DFT results

SrPdF6 (R-3) / r2SCAN meta-GGA / energy above hull 0.0 meV/atom / cohesive energy 3.97 eV/atom / density 5.05 g/cm³